Relaxed structures from a DFT study of these cases:
- MoO2Cl2 adsorbed on a full inhibitor layer of hexanethiol (bound by HexSH → C6H13S* + ½ H2; 5.9 per nm²) on bare Mo(110)
- the reaction MoO2Cl2 → MoO2Cl2* (between the inhibitors) at a full inhibitor layer of hexanethiol (bound by HexSH → C6H13S* + ½ H2; 5.9 per nm²) on bare Mo(110)
- the reaction [C6H13S]* + MoO2Cl2 → Cl* + [C6H13S]MoO2Cl* at a full inhibitor layer of hexanethiol (bound by HexSH → C6H13S* + ½ H2; 5.9 per nm²) on bare Mo(110)
- MoO2Cl2 adsorbed on a full inhibitor layer of hexanethiol (bound by HexSH → C6H13S* + ½ H2; 5.9 per nm²), less one molecule per cell, on bare Mo(110)
- the reaction MoO2Cl2 → MoOCl2* + O* at a full inhibitor layer of hexanethiol (bound by HexSH → C6H13S* + ½ H2; 5.9 per nm²), less one molecule per cell, on bare Mo(110)
- the reaction MoO2Cl2 → MoO2Cl* + Cl* at a full inhibitor layer of hexanethiol (bound by HexSH → C6H13S* + ½ H2; 5.9 per nm²), less one molecule per cell, on bare Mo(110)
- the reaction MoO2Cl2 → MoO2Cl2* (between the inhibitors) at a full inhibitor layer of hexanethiol (bound by HexSH → C6H13S* + ½ H2; 5.9 per nm²), less one molecule per cell, on bare Mo(110)
- the reaction [C6H13S]* + MoO2Cl2 → Cl* + [C6H13S]MoO2Cl* at a full inhibitor layer of hexanethiol (bound by HexSH → C6H13S* + ½ H2; 5.9 per nm²), less one molecule per cell, on bare Mo(110)

They can include metastable forms and reference structures, such as a clean host or a free molecule. Learned potentials proposed many of the starting structures, and made any amorphous part.

A slab (C54Cl2H117Mo89O2S9), relaxed in r2SCAN+rVV10 with the first 44 atoms held:
273
Lattice="12.9631 0 0 -6.1003 11.8623 0 0 0 35" pbc="T T F"
Mo 6.482 0 6
Mo 9.15 0.539 6
Mo 11.819 1.078 6
Mo 1.525 1.618 6
Mo 4.194 2.157 6
Mo 6.863 2.696 6
Mo 9.532 3.235 6
Mo -0.762 3.774 6
Mo 1.906 4.314 6
Mo 4.575 4.853 6
Mo 7.244 5.392 6
Mo -3.05 5.931 6
Mo -0.381 6.47 6
Mo 2.288 7.01 6
Mo 4.957 7.549 6
Mo 7.625 8.088 6
Mo -2.669 8.627 6
Mo 0 9.166 6
Mo 2.669 9.706 6
Mo 5.338 10.245 6
Mo -4.957 10.784 6
Mo -2.288 11.323 6
Mo 0 0 8.223
Mo 2.669 0.539 8.223
Mo 5.338 1.078 8.223
Mo 8.007 1.618 8.223
Mo 10.676 2.157 8.223
Mo 0.381 2.696 8.223
Mo 3.05 3.235 8.223
Mo 5.719 3.774 8.223
Mo 8.388 4.314 8.223
Mo -1.906 4.853 8.223
Mo 0.763 5.392 8.223
Mo 3.431 5.931 8.223
Mo 6.1 6.47 8.223
Mo 8.769 7.01 8.223
Mo -1.525 7.549 8.223
Mo 1.144 8.088 8.223
Mo 3.813 8.627 8.223
Mo 6.482 9.166 8.223
Mo -3.813 9.706 8.223
Mo -1.144 10.245 8.223
Mo 1.525 10.784 8.223
Mo 4.194 11.323 8.223
Mo 9.157 0.521 10.44
Mo 4.214 2.127 10.443
Mo -0.737 3.75 10.435
Mo 4.558 4.864 10.441
Mo 7.268 5.373 10.424
Mo -0.394 6.491 10.433
Mo 2.304 6.994 10.423
Mo 7.614 8.109 10.439
Mo -2.653 8.619 10.427
Mo 2.657 9.716 10.446
Mo 5.354 10.236 10.441
Mo 11.82 1.09 10.455
Mo 1.538 1.617 10.455
Mo 6.874 2.695 10.472
Mo 9.52 3.233 10.485
Mo 1.919 4.309 10.464
Mo -3.046 5.932 10.45
Mo 4.949 7.548 10.45
Mo -0.013 9.168 10.46
Mo -4.969 10.791 10.467
Mo -2.291 11.335 10.457
Mo 0.404 11.858 10.464
Mo 6.108 6.48 12.545
Mo 12.957 -0.001 12.599
Mo 3.025 3.266 12.607
Mo 5.718 3.802 12.575
Mo -1.87 4.878 12.555
Mo 0.763 5.429 12.576
Mo 8.75 7.057 12.561
Mo 1.127 8.096 12.568
Mo 3.776 8.651 12.56
Mo -3.836 9.728 12.579
Mo -1.167 10.254 12.589
Mo 4.166 11.357 12.591
Mo 2.669 0.554 12.696
Mo 5.266 1.09 12.661
Mo 7.98 1.646 12.668
Mo 10.692 2.145 12.652
Mo 0.34 2.699 12.68
Mo -1.541 7.545 12.748
Mo 6.45 9.153 12.732
Mo 1.505 10.802 12.696
Mo 8.445 4.386 12.753
Mo 3.473 5.976 12.767
S 7.127 3.118 14.399
S 2.132 4.599 14.395
S 9.903 5.89 14.371
S 4.895 7.408 14.382
S -0.188 8.839 14.429
S -5.186 10.352 14.463
S 2.835 11.74 14.568
S 3.922 1.266 14.697
S -1.041 2.707 14.707
H 11.7 0.427 15.552
H 2.66 9.579 15.632
H -2.378 10.888 15.632
H 7.83 8.386 15.795
H -0.097 6.969 15.872
C 11.989 1.381 16
H 2.093 2.942 16.047
H 5.09 5.68 15.97
C 2.882 10.575 16.026
C 3.989 -0.001 16.051
H 6.993 1.473 16.056
H 10.07 4.265 16.057
C 10.039 5.353 16.141
C 5.061 6.763 16.119
C -0.061 8.037 16.104
C 7.896 9.438 16.087
C 7.162 2.546 16.156
C 2.184 4.025 16.157
H 0.069 1.314 16.324
H -4.051 9.633 16.441
H 3.923 10.594 16.361
H -1.069 11.822 16.381
H 8.187 2.7 16.501
H 3.195 4.243 16.51
H -1.938 5.689 16.468
H 6.046 7.091 16.458
H 0.946 8.275 16.456
H 5.149 3.103 16.624
H 0.137 4.48 16.606
H 7.964 5.623 16.62
H 2.988 6.967 16.633
H -2.112 8.265 16.693
H 5.86 9.647 16.726
H 2.031 0.413 16.814
H 10.04 1.803 16.756
H 0.905 10.956 16.751
C 11.07 1.8 17.134
C 6.14 3.158 17.088
C 1.118 4.565 17.088
C 8.943 5.814 17.076
C 3.968 7.174 17.081
C -1.113 8.449 17.109
C 6.867 9.826 17.124
C 1.936 11.012 17.122
C 3.067 0.446 17.174
H 9.011 6.894 17.244
H 6.36 4.215 17.271
H 1.289 5.624 17.302
H 4.013 8.253 17.259
H -1.046 9.525 17.297
H 6.935 10.898 17.33
H 8.225 0.201 17.365
H 3.276 1.498 17.405
H 11.299 2.835 17.414
H 0.932 2.7 18.142
H 4.801 11.757 18.138
H 5.914 1.33 18.195
H 8.935 3.99 18.217
H 4.014 5.344 18.213
H -1.032 6.607 18.224
H 6.969 7.968 18.219
H 1.902 9.13 18.183
H -3.101 10.44 18.256
C 11.15 0.933 18.383
C 6.151 2.381 18.405
C 1.143 3.751 18.382
C 9.071 5.063 18.403
C 4.121 6.419 18.401
C -0.931 7.682 18.418
C 7.065 9.042 18.421
C 2.074 10.19 18.398
C -2.902 11.498 18.456
H 12.185 0.92 18.75
H 7.169 2.381 18.814
H 2.162 3.762 18.791
H 10.098 5.17 18.772
H 5.145 6.555 18.771
H 0.097 7.824 18.773
H 8.094 9.187 18.773
H 3.107 10.26 18.76
H -1.864 11.547 18.809
H 9.192 1.409 19.131
H 4.17 2.887 19.072
H -0.848 4.192 19.081
H 7.078 5.438 19.134
H 2.117 6.746 19.129
H 0.09 10.55 19.143
H 1.23 0.045 19.218
H -2.927 7.978 19.174
H 5.07 9.309 19.185
C 10.229 1.43 19.491
C 5.194 2.901 19.468
C 0.18 4.217 19.465
C 8.112 5.506 19.498
C 3.148 6.835 19.497
C -1.893 8.088 19.526
C 6.103 9.432 19.536
C 1.125 10.647 19.497
C 2.27 0.128 19.56
H 2.445 1.197 19.731
H 10.45 2.484 19.702
H 5.42 3.95 19.691
H 0.385 5.264 19.717
H 8.282 6.564 19.731
H 3.294 7.893 19.736
H 1.278 11.716 19.69
H -1.761 9.151 19.753
H 6.22 10.498 19.762
H 5.073 1.026 20.503
H 0.103 2.311 20.451
H 8.113 3.614 20.515
H 3.177 4.94 20.503
H -1.828 6.207 20.558
H 6.196 7.554 20.573
H 1.168 8.802 20.598
H 4.056 11.427 20.55
C 0.277 3.359 20.721
H -3.802 10.161 20.682
C 10.327 0.623 20.778
C 5.254 2.079 20.75
C 8.26 4.671 20.765
C 3.311 5.997 20.759
C -1.701 7.269 20.796
C 6.303 8.618 20.808
C 1.286 9.873 20.797
C -3.67 11.232 20.871
H 1.304 3.406 21.099
H 9.293 4.753 21.123
H 4.344 6.09 21.115
H -0.664 7.378 21.136
H 11.353 0.686 21.162
H 6.267 2.123 21.165
H 7.335 8.748 21.156
H 2.31 10.001 21.168
H -2.642 11.351 21.234
H 3.244 2.545 21.408
H 8.319 1.035 21.483
H -1.72 3.728 21.48
H 6.268 5.015 21.542
H -0.73 10.148 21.543
H 1.315 6.292 21.551
H -3.688 7.568 21.607
H 4.302 8.872 21.602
H -5.677 11.559 21.622
C 9.348 1.08 21.848
C 4.261 2.532 21.809
C -0.685 3.768 21.827
C 7.306 5.066 21.882
C 2.354 6.374 21.879
C -2.646 7.656 21.924
C 5.339 8.992 21.925
C 0.301 10.31 21.867
C -4.642 11.683 21.952
H 9.535 2.114 22.149
H 0.412 11.377 22.079
H 1.605 0.874 22.199
H 4.493 3.539 22.164
H -0.489 4.788 22.167
H 7.492 6.087 22.222
H 2.514 7.402 22.213
H -2.482 8.687 22.245
H 5.468 10.033 22.233
H 9.401 0.458 22.743
H 4.27 1.867 22.673
H -0.602 3.107 22.691
H 7.4 4.397 22.739
H 2.479 5.721 22.745
H -2.511 7.013 22.796
H 5.485 8.365 22.806
H 0.448 9.769 22.803
H -4.514 11.107 22.87
O 6.837 1.92 23.75
Cl -1.533 11.619 24.66
O 1.736 11.401 24.772
Mo 6.626 0.709 24.917
Cl 6.665 1.619 26.993

A slab (C54Cl2H117Mo89O2S9), relaxed in r2SCAN+rVV10 with the first 44 atoms held:
273
Lattice="12.9631 0 0 -6.1003 11.8623 0 0 0 35" pbc="T T F"
Mo 6.482 0 6
Mo 9.15 0.539 6
Mo 11.819 1.078 6
Mo 1.525 1.618 6
Mo 4.194 2.157 6
Mo 6.863 2.696 6
Mo 9.532 3.235 6
Mo -0.762 3.774 6
Mo 1.906 4.314 6
Mo 4.575 4.853 6
Mo 7.244 5.392 6
Mo -3.05 5.931 6
Mo -0.381 6.47 6
Mo 2.288 7.01 6
Mo 4.957 7.549 6
Mo 7.625 8.088 6
Mo -2.669 8.627 6
Mo 0 9.166 6
Mo 2.669 9.706 6
Mo 5.338 10.245 6
Mo -4.957 10.784 6
Mo -2.288 11.323 6
Mo 0 0 8.223
Mo 2.669 0.539 8.223
Mo 5.338 1.078 8.223
Mo 8.007 1.618 8.223
Mo 10.676 2.157 8.223
Mo 0.381 2.696 8.223
Mo 3.05 3.235 8.223
Mo 5.719 3.774 8.223
Mo 8.388 4.314 8.223
Mo -1.906 4.853 8.223
Mo 0.763 5.392 8.223
Mo 3.431 5.931 8.223
Mo 6.1 6.47 8.223
Mo 8.769 7.01 8.223
Mo -1.525 7.549 8.223
Mo 1.144 8.088 8.223
Mo 3.813 8.627 8.223
Mo 6.482 9.166 8.223
Mo -3.813 9.706 8.223
Mo -1.144 10.245 8.223
Mo 1.525 10.784 8.223
Mo 4.194 11.323 8.223
Mo 9.158 0.521 10.438
Mo 4.214 2.128 10.442
Mo -0.738 3.75 10.436
Mo 4.558 4.864 10.443
Mo 7.269 5.373 10.423
Mo -0.394 6.49 10.433
Mo 2.305 6.994 10.422
Mo 7.614 8.108 10.439
Mo -2.653 8.619 10.427
Mo 2.657 9.715 10.446
Mo 5.355 10.236 10.441
Mo 11.821 1.088 10.455
Mo 1.538 1.617 10.454
Mo 6.874 2.696 10.471
Mo 9.521 3.234 10.482
Mo 1.918 4.309 10.464
Mo -3.046 5.932 10.451
Mo 4.948 7.548 10.45
Mo -0.014 9.168 10.459
Mo -4.97 10.791 10.466
Mo -2.291 11.335 10.455
Mo 0.403 11.857 10.461
Mo 6.108 6.479 12.546
Mo 12.957 0.001 12.599
Mo 3.025 3.267 12.606
Mo 5.719 3.804 12.575
Mo -1.872 4.878 12.556
Mo 0.763 5.43 12.575
Mo 8.748 7.057 12.56
Mo 1.126 8.095 12.566
Mo 3.776 8.65 12.56
Mo -3.835 9.73 12.578
Mo -1.168 10.254 12.587
Mo 4.162 11.357 12.595
Mo 2.67 0.555 12.691
Mo 5.267 1.091 12.66
Mo 7.978 1.649 12.656
Mo 10.687 2.143 12.651
Mo 0.339 2.7 12.683
Mo -1.541 7.545 12.746
Mo 6.45 9.154 12.729
Mo 1.505 10.804 12.697
Mo 8.444 4.385 12.753
Mo 3.471 5.974 12.766
S 7.128 3.11 14.4
S 2.127 4.594 14.397
S 9.902 5.89 14.372
S 4.892 7.401 14.386
S -0.187 8.839 14.429
S -5.187 10.347 14.462
S 2.837 11.731 14.579
S 3.921 1.261 14.694
S -1.045 2.7 14.708
H 11.692 0.419 15.551
H 2.659 9.556 15.626
H -2.379 10.878 15.62
H 7.807 8.364 15.773
H 5.052 5.646 15.948
H -0.101 6.958 15.86
C 11.984 1.372 16
H 2.066 2.924 16.035
C 2.888 10.55 16.021
C -2.112 11.85 16.044
H 7.039 1.474 16.069
H 10.087 4.264 16.056
C 10.041 5.351 16.142
C 5.047 6.727 16.114
C -0.063 8.025 16.1
C 7.887 9.413 16.075
C 7.178 2.552 16.162
C 2.172 4.004 16.154
H 0.065 1.301 16.322
H -4.057 9.591 16.428
H 3.929 10.561 16.356
H -1.069 11.809 16.373
H 8.198 2.736 16.506
H 3.187 4.203 16.507
H -1.94 5.699 16.472
H 6.041 7.028 16.454
H 0.945 8.259 16.453
H 5.151 3.066 16.625
H 0.133 4.48 16.616
H 7.963 5.584 16.623
H 2.982 6.959 16.641
H -2.113 8.245 16.696
H 5.856 9.641 16.719
H 2.03 0.401 16.804
H 10.038 1.797 16.76
H 0.914 10.939 16.752
C 11.068 1.79 17.137
C 6.14 3.143 17.092
C 1.118 4.551 17.093
C 8.938 5.797 17.076
C 3.967 7.148 17.085
C -1.113 8.434 17.108
C 6.865 9.804 17.117
C 1.946 10.99 17.121
C 3.066 0.43 17.167
H 8.986 6.88 17.237
H 6.337 4.204 17.275
H 1.3 5.608 17.313
H 4.029 8.225 17.27
H -1.049 9.51 17.294
H 6.947 10.874 17.331
H 8.241 0.178 17.363
H 3.275 1.48 17.404
H 11.301 2.823 17.421
H 0.918 2.683 18.138
H 4.796 11.741 18.13
H 5.944 1.311 18.198
H 8.969 3.982 18.232
H 3.987 5.311 18.207
H -1.017 6.594 18.228
H 6.935 7.938 18.198
H 1.907 9.108 18.182
H -3.115 10.418 18.238
C 11.148 0.916 18.381
C 6.163 2.366 18.409
C 1.14 3.73 18.383
C 9.082 5.059 18.408
C 4.115 6.383 18.399
C -0.923 7.67 18.418
C 7.055 9.007 18.407
C 2.083 10.168 18.396
C -2.909 11.474 18.445
H 12.183 0.897 18.745
H 7.181 2.382 18.818
H 2.16 3.729 18.788
H 10.107 5.19 18.776
H 5.144 6.497 18.763
H 0.105 7.82 18.77
H 8.089 9.128 18.753
H 3.117 10.234 18.756
H -1.87 11.514 18.798
H 9.193 1.391 19.139
H 4.174 2.846 19.075
H -0.844 4.186 19.093
H 7.082 5.396 19.14
H 2.123 6.744 19.143
H 0.103 10.539 19.146
H 1.226 0.042 19.199
H -2.919 7.95 19.18
H 5.072 9.314 19.184
C 2.265 0.105 19.549
C 10.232 1.407 19.495
C 5.198 2.869 19.472
C 0.186 4.199 19.472
C 8.115 5.493 19.5
C 3.158 6.812 19.504
C -1.885 8.074 19.527
C 6.109 9.411 19.53
C 1.14 10.627 19.499
H 2.455 1.169 19.734
H 10.457 2.458 19.714
H 5.411 3.919 19.702
H 0.402 5.242 19.73
H 8.261 6.556 19.72
H 3.326 7.867 19.746
H -1.764 9.141 19.744
H 1.3 11.694 19.698
H 6.252 10.472 19.763
H 0.097 2.288 20.447
H 5.087 0.988 20.501
H 8.158 3.616 20.545
H 3.159 4.914 20.504
H 4.06 11.394 20.538
H -1.796 6.204 20.577
H 6.157 7.523 20.551
H 1.175 8.773 20.578
H -3.85 10.124 20.648
C 0.28 3.333 20.723
C 10.335 0.587 20.774
C 5.262 2.041 20.751
C 8.287 4.679 20.778
C 3.312 5.967 20.763
C -1.679 7.269 20.805
C 6.297 8.582 20.794
C 1.298 9.84 20.791
C -3.698 11.19 20.851
H 1.309 3.368 21.099
H 9.32 4.788 21.128
H 4.348 6.041 21.114
H -0.643 7.393 21.139
H 7.335 8.678 21.132
H 11.363 0.645 21.152
H 6.278 2.088 21.162
H 2.324 9.957 21.16
H -2.67 11.283 21.223
H 3.25 2.49 21.412
H 8.333 0.99 21.502
H -1.712 3.715 21.49
H -0.715 10.149 21.53
H 6.292 4.962 21.577
H 1.325 6.292 21.564
H -3.667 7.553 21.62
H 4.313 8.887 21.611
H -5.701 11.57 21.581
C 4.267 2.486 21.812
C -0.675 3.744 21.834
C 9.366 1.034 21.858
C 7.332 5.077 21.893
C 2.367 6.358 21.888
C -2.625 7.659 21.931
C 5.356 8.974 21.924
C 0.317 10.264 21.869
C -4.668 11.647 21.93
H 0.457 11.316 22.134
H 1.612 0.826 22.208
H 9.56 2.063 22.169
H 4.488 3.496 22.166
H -0.469 4.759 22.18
H 7.475 6.119 22.187
H 2.544 7.382 22.223
H -2.474 8.697 22.237
H 5.52 10.007 22.237
H 9.431 0.403 22.747
H 4.282 1.821 22.677
H -0.595 3.076 22.695
H 7.475 4.457 22.78
H 2.485 5.702 22.753
H -2.478 7.031 22.812
H 5.492 8.336 22.798
H 0.438 9.675 22.779
H -4.576 11.043 22.834
Cl 6.863 1.919 24.276
Cl -1.89 11.267 24.436
O 1.265 10.662 25.11
Mo 6.214 0.013 25.35
O 6.026 0.313 26.996

A slab (C54Cl2H117Mo89O2S9), relaxed in r2SCAN+rVV10 with the first 44 atoms held:
273
Lattice="12.9631 0 0 -6.1003 11.8623 0 0 0 35" pbc="T T F"
Mo 6.482 0 6
Mo 9.15 0.539 6
Mo 11.819 1.078 6
Mo 1.525 1.618 6
Mo 4.194 2.157 6
Mo 6.863 2.696 6
Mo 9.532 3.235 6
Mo -0.762 3.774 6
Mo 1.906 4.314 6
Mo 4.575 4.853 6
Mo 7.244 5.392 6
Mo -3.05 5.931 6
Mo -0.381 6.47 6
Mo 2.288 7.01 6
Mo 4.957 7.549 6
Mo 7.625 8.088 6
Mo -2.669 8.627 6
Mo 0 9.166 6
Mo 2.669 9.706 6
Mo 5.338 10.245 6
Mo -4.957 10.784 6
Mo -2.288 11.323 6
Mo 0 0 8.223
Mo 2.669 0.539 8.223
Mo 5.338 1.078 8.223
Mo 8.007 1.618 8.223
Mo 10.676 2.157 8.223
Mo 0.381 2.696 8.223
Mo 3.05 3.235 8.223
Mo 5.719 3.774 8.223
Mo 8.388 4.314 8.223
Mo -1.906 4.853 8.223
Mo 0.763 5.392 8.223
Mo 3.431 5.931 8.223
Mo 6.1 6.47 8.223
Mo 8.769 7.01 8.223
Mo -1.525 7.549 8.223
Mo 1.144 8.088 8.223
Mo 3.813 8.627 8.223
Mo 6.482 9.166 8.223
Mo -3.813 9.706 8.223
Mo -1.144 10.245 8.223
Mo 1.525 10.784 8.223
Mo 4.194 11.323 8.223
Mo 9.16 0.519 10.413
Mo 11.828 1.105 10.443
Mo 1.545 1.628 10.435
Mo 4.203 2.145 10.435
Mo 6.861 2.69 10.442
Mo 7.283 5.376 10.408
Mo -0.406 6.472 10.439
Mo 4.967 7.547 10.427
Mo -2.672 8.637 10.423
Mo 5.363 10.223 10.43
Mo 9.547 3.251 10.478
Mo -0.741 3.774 10.473
Mo 1.913 4.311 10.473
Mo 4.551 4.852 10.456
Mo 9.909 5.922 10.47
Mo 2.3 6.981 10.471
Mo 7.644 8.121 10.456
Mo 0.014 9.182 10.482
Mo 2.668 9.693 10.457
Mo -4.985 10.777 10.453
Mo -2.288 11.338 10.455
Mo 0.385 11.849 10.48
Mo 2.624 0.556 12.521
Mo 8.074 1.693 12.504
Mo 5.723 3.821 12.526
Mo 6.139 6.495 12.52
Mo 4.226 11.425 12.523
Mo 0.022 0.004 12.601
Mo 0.317 2.685 12.629
Mo -1.967 4.879 12.637
Mo 8.767 7.029 12.591
Mo -1.481 7.6 12.598
Mo 1.178 8.005 12.588
Mo -1.213 10.303 12.586
Mo 10.704 2.154 12.732
Mo 3.034 3.24 12.703
Mo 3.558 5.981 12.715
Mo 3.76 8.766 12.653
Mo 6.42 9.138 12.68
Mo 5.417 1.144 12.831
Mo 8.327 4.316 12.761
Mo 0.716 5.426 12.777
Mo -3.809 9.69 12.779
Mo 1.592 10.829 12.886
O 2.163 9.134 14.002
O -0.114 11.376 14.003
S 6.956 2.787 14.352
S 9.493 5.611 14.443
S 4.954 7.368 14.39
S 3.634 1.508 14.463
S 2.392 4.746 14.487
Mo 0.072 9.268 14.48
S 7.504 10.373 14.484
S 9.237 0.077 14.593
S -0.11 6.921 14.626
S -0.951 2.981 14.691
Cl -2.365 9.414 14.983
H -3.324 11.497 15.68
H 11.592 0.939 15.949
H 1.963 2.966 15.931
H 4.827 5.553 15.923
H 3.105 9.917 15.916
H 4.707 10.689 15.933
C 3.121 0.612 16.006
C 3.633 10.862 16.042
C 7.239 2.293 16.109
H 3.643 3.497 16.051
C 2.604 3.823 16.121
H 6.29 6.519 16.149
C 5.202 6.571 16.056
H 6.511 8.876 16.066
C 7.372 9.538 16.148
H 6.821 1.285 16.163
H 0.271 1.536 16.205
C -0.779 1.831 16.15
H 8.325 2.193 16.181
C 9.577 5.142 16.228
H 0.115 5.169 16.173
H 8.278 8.931 16.207
H 9.021 4.208 16.311
C 0.258 6.241 16.304
H 2.264 1.164 16.396
H -2.331 4.91 16.375
H 1.324 6.455 16.395
H -1.025 11.826 16.603
Cl 0.551 9.815 16.83
C 4.223 0.494 17.033
H 8.058 6.445 17.049
H 5.596 3.242 17.13
H 7.053 4.209 17.104
H -3.276 7.094 17.127
H 3.481 7.28 17.147
C 6.686 3.182 17.201
C 9.103 6.174 17.232
C 4.573 7.273 17.24
H -0.963 7.769 17.235
H 4.563 1.49 17.329
H 10.651 2.741 17.339
H 4.872 8.326 17.266
C 7.25 10.478 17.331
H 6.281 10.984 17.311
H -4.954 11.259 17.272
C 3.26 11.545 17.343
H 2.198 11.796 17.305
H 9.906 0.627 17.444
C -1.23 2.575 17.395
H -0.778 3.576 17.399
C 2.304 4.38 17.492
C -0.513 6.806 17.488
H 1.235 4.524 17.621
H 2.782 5.347 17.664
H -1.324 6.122 17.739
H -2.572 10.56 17.988
H 2.332 2.394 18.326
C -2.376 11.604 18.264
C 7.11 2.577 18.54
H 3.843 3.253 18.513
H 4.755 5.517 18.487
C 5.016 6.582 18.53
H 1.126 7.755 18.496
H 2.954 9.736 18.455
H 2.763 0.167 18.583
H 6.807 1.523 18.558
H 8.208 2.559 18.583
C 2.756 3.379 18.555
C 9.256 5.59 18.638
H 6.113 6.608 18.578
C 7.416 9.711 18.64
C 3.496 10.681 18.576
H 11.642 0.888 18.737
C -0.895 1.896 18.715
H 8.599 4.72 18.729
H 10.271 5.189 18.75
C 0.379 6.985 18.716
H 6.701 8.878 18.669
H -4.551 9.252 18.656
H 4.56 10.423 18.659
H 0.192 1.765 18.8
H 0.923 6.06 18.92
H -0.479 11.155 19.174
C -1.419 11.652 19.446
H 4.928 0.837 19.664
H 7.962 6.922 19.747
H -3.32 7.415 19.72
H 10.462 2.808 19.819
H 5.478 3.214 19.793
C 6.573 3.264 19.787
H 6.817 4.333 19.776
C 8.988 6.539 19.798
H 3.35 7.149 19.778
C 4.447 7.193 19.803
H -0.92 8.3 19.826
H 4.702 8.259 19.843
H 1.949 11.527 19.8
H 9.576 0.516 19.907
C 11.551 2.689 19.908
H -1.001 3.708 19.876
C 7.237 10.564 19.889
H 6.233 11.002 19.898
H -5.032 11.413 19.858
C 3.035 11.373 19.854
C 2.345 3.784 19.963
H 1.259 3.944 19.997
C -0.392 7.349 19.973
H -1.164 6.589 20.15
H 2.799 4.751 20.213
H -2.237 9.965 20.503
C -2.004 11.018 20.701
H 2.196 1.815 20.805
H 3.792 2.514 20.926
H -2.961 11.499 20.932
H 6.897 1.547 21.031
C 2.727 2.752 21.016
H 4.714 5.435 21.017
C 7.115 2.62 21.058
H 8.21 2.694 21.053
C 9.214 5.841 21.135
C 4.965 6.501 21.059
H 6.061 6.543 21.061
H 1.176 8.292 21.099
H -4.509 9.323 21.14
H 2.907 9.619 21.087
C 3.377 10.608 21.124
C 11.88 2.049 21.249
H 8.574 4.954 21.182
H -2.722 5.46 21.164
H 1.145 6.546 21.237
C 0.502 7.435 21.204
H 6.751 8.935 21.196
C 7.457 9.774 21.169
H 4.457 10.419 21.15
H 11.446 1.044 21.279
H 0 1.906 21.325
H -0.129 10.622 21.711
C -1.079 11.129 21.903
H 5.243 0.314 22.127
C 6.561 3.227 22.339
C 4.426 7.107 22.347
H -3.36 7.602 22.341
C 11.382 2.863 22.434
H 10.296 2.991 22.395
H 5.474 3.118 22.388
C 2.426 3.219 22.433
H -1.137 3.862 22.438
H 6.782 4.295 22.403
C 8.963 6.716 22.354
H 3.334 7.065 22.373
H 7.926 7.06 22.391
H 4.715 8.157 22.439
C 7.312 10.609 22.433
C 2.957 11.332 22.396
H -4.952 11.451 22.429
H 1.878 11.501 22.414
H 9.54 0.448 22.47
C -0.28 7.539 22.506
H -0.959 8.394 22.487
H 6.304 11.023 22.523
H 1.366 3.457 22.553
H 2.994 4.124 22.671
H -0.886 6.643 22.666
H -1.518 10.686 22.8
H 2.684 2.459 23.173
H 6.983 2.744 23.223
H 4.803 6.578 23.226
H 9.168 6.173 23.279
H 7.509 10.016 23.329
H 3.22 10.762 23.29
H 11.628 2.384 23.384
H 0.379 7.656 23.368
